Simulation summary

PBE+D3(BJ) run on (010) orthorhombic GaAl2PAs2 surface (space group Imm2, #44), 12.0 Å film finished: surface energy per unit area = 1.0 J/m²
B3LYP run on rhombohedral ScGaO3 (space group R3c, #161) finished: computed band-gap energy = 6.0 eV